compound	symmetry	case	method	remark	⁹¹Zr isotropic hyperfine coupling constant [MHz]
monoclinic zirconium(IV) oxide	P2₁/c	complex formed by Sc substituting for Zr and an O-site vacancy (ScZr–VO), charge 0, spin 1/2, on the O site with 3 Zr at a mean 2.09 Å, about C1 symmetry, nucleus: Zr with 6 O at 2.04 to 2.26 Å, with the most spin	PBEsol on HSE06 geometries	hardly checked against measurements for such a metal; much of the isotropic part may be the PAW potential's error; the isotropic part is numerically unsure by about 3 MHz; the orbital term is left out, and may be large; the isotropic part lacks core polarization	-87.6
ordered Hf₀.₅Zr₀.₅O₂	Pc	complex formed by Al substituting for Zr and Si substituting for Hf (AlZr–SiHf), polar orthorhombic phase, Hf and Zr in alternate (001) planes, charge 0, spin 1/2, about C1 symmetry, nucleus: Zr with 7 O at 2.03 to 2.33 Å, 3.58 Å from the atom with the most spin	DD-PBE0 on HSE06 geometries	a lower, rearranged state exists; the isotropic part is numerically unsure by about 3 MHz; the isotropic part lacks core polarization	2.85